Computed values

Compound & System & Method & Remark & Energy of the crystal that it was cut from relative to the bulk wurtzite (P63mc) phase [meV per cation] \\
\hline
free-standing (100) film of 2 cation layers cut from body-centred tetragonal (P42/mnm) AlN & indices defined for lattice constants 5.3, 5.3, 3.1 Å, nothing adsorbed & HSE06 on r2SCAN+rVV10 geometries & not checked against measurements & 66.8 \\